Formula; Space group; Case; Functional; Remark; Ballistic conductance relative to the clean film along the same crystal direction
TaP; I41md; free-standing 1.14 nm thick (001) film, 8 atomic layers, unlike faces with the top one Ta-terminated, with 9 H atoms/nm² adsorbed in an ordered layer on the top face, 300 K, current along the less conductive in-plane <100> axis; r2SCAN meta-GGA; "not checked against measurements; for the clean film: magnetic here, unlike the bulk, perhaps spuriously; for the clean film: functionals differ widely on its moments"; 1.09
TiSi2; Fddd; free-standing 1.24 nm thick (111) film, with a the shortest axis and c the longest, 20 atomic layers, both faces Si-terminated and cut 0.28 Å above the next Si layer, with 4.4 H atoms/nm² adsorbed in an ordered layer on the top face, 300 K, current along [1-10]; RPBE on rescaled r2SCAN geometries; "not checked against measurements; for the clean film: partly reconstructed from the ideal cut"; 0.700